Simulation summary

According to PET-OMAD-S (machine-learned potential), RbCdBiBrCl₅ [P1] has a K0 of 13 GPa.
According to PET-MAD-S 1.6 (machine-learned potential), francium rubidium antimonide (Fr₂RbSb) [P6₃/mmc] has a K0 of 13 GPa.
At the SevenNet-0 (machine-learned potential) level, Cu₂MnSiS₄ [I-42m] shows a K0 of 76 GPa.
At the MACE-MPA-0 (machine-learned potential) level, the W-Ru-Ni compound WRu₂Ni₂ [Fmm2] shows a K0 of 258 GPa.